crystal; case; method; mean bond length from Cd to Br [Å]; mean bond length from Cd to water [Å]; number of hydrogen bonds donated to the outer waters; number of hydrogen bonds accepted from the outer waters
[CdBr(H₂O)₅]+ (solvent: water); geometry: octahedral, multiplicity: 1; B3LYP-D4/C-PCM with 12 explicit outer waters; 2.695; 2.383; 10; 7